DFT results

[DFT (r2SCAN)] lithiated spinel LiTiO2: principal plasma energy ratio ħω_p,mid/ħω_p,max = 1, total solar absorptance of a smooth, flat surface = 59 %, visible light transmission (VLT) at 10 nm film thickness = 95 %, −ε1/ε2 at 633 nm = 1.21, spectral reflectance at 633 nm = 52 %, average interband ε2 from 800 to 2500 nm = 16.8
[DFT (r2SCAN)] WMo2 (Fmmm, No. 69): principal plasma energy ratio ħω_p,mid/ħω_p,max = 0.99, total solar absorptance of a smooth, flat surface = 35 %, visible light transmission (VLT) at 200 nm film thickness = 0.00 %, −ε1/ε2 at 555 nm = 0.00, spectral reflectance at 555 nm = 58 %, difference in reflectivity between polarization directions at a wavelength of 555 nm = 1 points
[DFT (r2SCAN)] Ti3VC4 (Cmmm, No. 65): principal plasma energy ratio ħω_p,mid/ħω_p,max = 0.92, total solar absorptance of a smooth, flat surface = 50 %, visible light transmission (VLT) at 200 nm film thickness = 0.00 %, −ε1/ε2 at 555 nm = 0.00, spectral reflectance at 555 nm = 50 %, difference in reflectivity between polarization directions at a wavelength of 555 nm = 1 points
[DFT (r2SCAN)] Bi3MgO6 (R-3, No. 148): principal plasma energy ratio ħω_p,mid/ħω_p,max = 1, total solar absorptance of a smooth, flat surface = 82 %, visible light transmission (VLT) at 10 nm film thickness = 85 %, −ε1/ε2 at 633 nm = 0.00, spectral reflectance at 633 nm = 16 %, difference in reflectivity between polarization directions at a wavelength of 633 nm = 4 points
[DFT (r2SCAN)] Ac3Pt7Cu2 (R-3m): principal plasma energy ratio ħω_p,mid/ħω_p,max = 0.90, total solar absorptance of a smooth, flat surface = 42 %, visible light transmission (VLT) at 10 nm film thickness = 22 %, −ε1/ε2 at 633 nm = 0.03, spectral reflectance at 633 nm = 57 %, difference in reflectivity between polarization directions at a wavelength of 633 nm = 14 points
[DFT (r2SCAN)] 1T-SiTe2 (P-3m1): principal plasma energy ratio ħω_p,mid/ħω_p,max = 1, total solar absorptance of a smooth, flat surface = 59 %, visible light transmission (VLT) at 10 nm film thickness = 41 %, −ε1/ε2 at 633 nm = 0.00, spectral reflectance at 633 nm = 43 %, difference in reflectivity between polarization directions at a wavelength of 633 nm = 11 points
[DFT (r2SCAN)] SrIr3Ga2 (P6/mmm, No. 191): principal plasma energy ratio ħω_p,mid/ħω_p,max = 0.49, total solar absorptance of a smooth, flat surface = 32 %, visible light transmission (VLT) at 10 nm film thickness = 35 %, −ε1/ε2 at 633 nm = 1.10, spectral reflectance at 633 nm = 72 %, difference in reflectivity between polarization directions at a wavelength of 633 nm = 12 points
[DFT (r2SCAN)] ScZrCoSi2 (C2/m, No. 12): principal plasma energy ratio ħω_p,mid/ħω_p,max = 0.84, total solar absorptance of a smooth, flat surface = 49 %, visible light transmission (VLT) at 10 nm film thickness = 26 %, −ε1/ε2 at 633 nm = 0.00, spectral reflectance at 633 nm = 48 %, difference in reflectivity between polarization directions at a wavelength of 633 nm = 3 points
[DFT (r2SCAN)] L10 CrPt (P4/mmm, No. 123): principal plasma energy ratio ħω_p,mid/ħω_p,max = 0.96, total solar absorptance of a smooth, flat surface = 40 %, visible light transmission (VLT) at 10 nm film thickness = 13 %, −ε1/ε2 at 300 nm = 0.58, spectral reflectance at 300 nm = 60 %, difference in reflectivity between polarization directions at a wavelength of 300 nm = 3 points
[DFT (r2SCAN)] HoAu3Al7 (R-3c, No. 167): principal plasma energy ratio ħω_p,mid/ħω_p,max = 1, total solar absorptance of a smooth, flat surface = 43 %, visible light transmission (VLT) at 10 nm film thickness = 14 %, −ε1/ε2 at 633 nm = 0.00, spectral reflectance at 633 nm = 58 %, difference in reflectivity between polarization directions at a wavelength of 633 nm = 0 points
[DFT (r2SCAN)] Sr2Ni3Ge5 (Ibam, No. 72): principal plasma energy ratio ħω_p,mid/ħω_p,max = 0.99, total solar absorptance of a smooth, flat surface = 41 %, visible light transmission (VLT) at 200 nm film thickness = 0.00 %, −ε1/ε2 at 555 nm = 0.12, spectral reflectance at 555 nm = 46 %, difference in reflectivity between polarization directions at a wavelength of 555 nm = 18 points
[DFT (r2SCAN)] CaAlGe2 (P-3m1, No. 164): principal plasma energy ratio ħω_p,mid/ħω_p,max = 1, total solar absorptance of a smooth, flat surface = 57 %, visible light transmission (VLT) at 200 nm film thickness = 0.00 %, −ε1/ε2 at 555 nm = 0.00, spectral reflectance at 555 nm = 46 %, difference in reflectivity between polarization directions at a wavelength of 555 nm = 5 points
[DFT (r2SCAN)] Pd13Te2 (P-1, No. 2): principal plasma energy ratio ħω_p,mid/ħω_p,max = 0.93, total solar absorptance of a smooth, flat surface = 32 %, visible light transmission (VLT) at 10 nm film thickness = 23 %, −ε1/ε2 at 633 nm = 0.56, spectral reflectance at 633 nm = 67 %, difference in reflectivity between polarization directions at a wavelength of 633 nm = 4 points
[DFT (r2SCAN)] Th2AlH4 (I4/mcm): principal plasma energy ratio ħω_p,mid/ħω_p,max = 0.73, total solar absorptance of a smooth, flat surface = 43 %, visible light transmission (VLT) at 200 nm film thickness = 0.00 %, −ε1/ε2 at 555 nm = 0.42, spectral reflectance at 555 nm = 59 %, difference in reflectivity between polarization directions at a wavelength of 555 nm = 18 points
[DFT (r2SCAN)] HfTa2C (Cmmm, No. 65): principal plasma energy ratio ħω_p,mid/ħω_p,max = 0.59, total solar absorptance of a smooth, flat surface = 45 %, visible light transmission (VLT) at 200 nm film thickness = 0.00 %, −ε1/ε2 at 555 nm = 0.00, spectral reflectance at 555 nm = 51 %, difference in reflectivity between polarization directions at a wavelength of 555 nm = 9 points
[DFT (r2SCAN)] SmCuAl (P-62m, No. 189): principal plasma energy ratio ħω_p,mid/ħω_p,max = 0.72, total solar absorptance of a smooth, flat surface = 43 %, visible light transmission (VLT) at 10 nm film thickness = 22.5 %, −ε1/ε2 at 555 nm = 0.03, spectral reflectance at 555 nm = 54 %, difference in reflectivity between polarization directions at a wavelength of 555 nm = 3 points
[DFT (r2SCAN)] Hf3C2O (C2/m, No. 12): principal plasma energy ratio ħω_p,mid/ħω_p,max = 0.70, total solar absorptance of a smooth, flat surface = 41 %, visible light transmission (VLT) at 10 nm film thickness = 55 %, −ε1/ε2 at 633 nm = 0.61, spectral reflectance at 633 nm = 58 %, difference in reflectivity between polarization directions at a wavelength of 633 nm = 21 points
[DFT (r2SCAN)] KZr5S8 (C2/m): principal plasma energy ratio ħω_p,mid/ħω_p,max = 0.62, total solar absorptance of a smooth, flat surface = 62 %, visible light transmission (VLT) at 200 nm film thickness = 5 %, −ε1/ε2 at 555 nm = 0.00, spectral reflectance at 555 nm = 14 %, difference in reflectivity between polarization directions at a wavelength of 555 nm = 7 points
[DFT (r2SCAN)] Zr2ZnN (Cmcm, No. 63): principal plasma energy ratio ħω_p,mid/ħω_p,max = 0.64, total solar absorptance of a smooth, flat surface = 44 %, visible light transmission (VLT) at 200 nm film thickness = 0.00 %, −ε1/ε2 at 555 nm = 0.04, spectral reflectance at 555 nm = 53 %, difference in reflectivity between polarization directions at a wavelength of 555 nm = 5 points
[DFT (r2SCAN)] NbTeSe (P63mc): principal plasma energy ratio ħω_p,mid/ħω_p,max = 1, total solar absorptance of a smooth, flat surface = 64 %, visible light transmission (VLT) at 10 nm film thickness = 36 %, −ε1/ε2 at 633 nm = 0.00, spectral reflectance at 633 nm = 36 %, difference in reflectivity between polarization directions at a wavelength of 633 nm = 7 points
[DFT (r2SCAN)] Ti4SiC2 (Cmcm, No. 63): principal plasma energy ratio ħω_p,mid/ħω_p,max = 0.63, total solar absorptance of a smooth, flat surface = 49 %, visible light transmission (VLT) at 10 nm film thickness = 24 %, −ε1/ε2 at 633 nm = 0.00, spectral reflectance at 633 nm = 44 %, difference in reflectivity between polarization directions at a wavelength of 633 nm = 1 points
[r²SCAN+D4] Bi2Se (P-3m1, No. 164) (remark: only rough, in a semimetal): principal plasma energy ratio ħω_p,mid/ħω_p,max = 1
[r²SCAN+rVV10] chalcopyrite CdSnAs2 (I-42d) (remark: only rough, in a semimetal): principal plasma energy ratio ħω_p,mid/ħω_p,max = 0.79
[DFT (r2SCAN)] Fe3Ge (Fm-3m): principal plasma energy ratio ħω_p,mid/ħω_p,max = 1, total solar absorptance of a smooth, flat surface = 39 %, visible light transmission (VLT) at 200 nm film thickness = 0.00 %, −ε1/ε2 at 555 nm = 0.40, spectral reflectance at 555 nm = 63 %, difference in reflectivity between polarization directions at a wavelength of 555 nm = 0 points
[DFT (r2SCAN)] Sc3Co2Ge3 (Cmcm, No. 63): principal plasma energy ratio ħω_p,mid/ħω_p,max = 0.44, total solar absorptance of a smooth, flat surface = 49 %, visible light transmission (VLT) at 10 nm film thickness = 30 %, −ε1/ε2 at 633 nm = 0.00, spectral reflectance at 633 nm = 49 %, difference in reflectivity between polarization directions at a wavelength of 633 nm = 3 points
[r²SCAN+rVV10] Sc6O (P-31m): principal plasma energy ratio ħω_p,mid/ħω_p,max = 0.83, total solar absorptance of a smooth, flat surface = 48 %, visible light transmission (VLT) at 10 nm film thickness = 27 %, −ε1/ε2 at 633 nm = 0.00, spectral reflectance at 633 nm = 50 %, difference in reflectivity between polarization directions at a wavelength of 633 nm = 3 points
[DFT (r2SCAN)] Cu5Ge (R32, No. 155): principal plasma energy ratio ħω_p,mid/ħω_p,max = 0.98, total solar absorptance of a smooth, flat surface = 25 %, visible light transmission (VLT) at 10 nm film thickness = 28 %, −ε1/ε2 at 633 nm = 1.14, spectral reflectance at 633 nm = 74 %, difference in reflectivity between polarization directions at a wavelength of 633 nm = 3 points
[DFT (r2SCAN)] Zr8N5 (P-4m2): principal plasma energy ratio ħω_p,mid/ħω_p,max = 0.73, total solar absorptance of a smooth, flat surface = 41 %, visible light transmission (VLT) at 10 nm film thickness = 28 %, −ε1/ε2 at 633 nm = 0.20, spectral reflectance at 633 nm = 55 %, difference in reflectivity between polarization directions at a wavelength of 633 nm = 4 points
[DFT (r2SCAN)] Sc6Co2In (Immm): principal plasma energy ratio ħω_p,mid/ħω_p,max = 0.88, total solar absorptance of a smooth, flat surface = 44 %, visible light transmission (VLT) at 10 nm film thickness = 24 %, −ε1/ε2 at 633 nm = 0.03, spectral reflectance at 633 nm = 55 %, difference in reflectivity between polarization directions at a wavelength of 633 nm = 6 points
[DFT (r2SCAN)] BaBi2O5 (Cmcm, No. 63) (remark: only rough, in a semimetal): principal plasma energy ratio ħω_p,mid/ħω_p,max = 0.45
[DFT (r2SCAN)] Tm2Ta3Si4 (P21/c): principal plasma energy ratio ħω_p,mid/ħω_p,max = 0.95, total solar absorptance of a smooth, flat surface = 48 %, visible light transmission (VLT) at 200 nm film thickness = 0.00 %, −ε1/ε2 at 555 nm = 0.00, spectral reflectance at 555 nm = 47 %, difference in reflectivity between polarization directions at a wavelength of 555 nm = 2 points
[DFT (r2SCAN)] MnVS3 (R-3, No. 148): principal plasma energy ratio ħω_p,mid/ħω_p,max = 1, total solar absorptance of a smooth, flat surface = 63 %, visible light transmission (VLT) at 10 nm film thickness = 53 %, −ε1/ε2 at 633 nm = 0.00, spectral reflectance at 633 nm = 24 %, difference in reflectivity between polarization directions at a wavelength of 633 nm = 1 points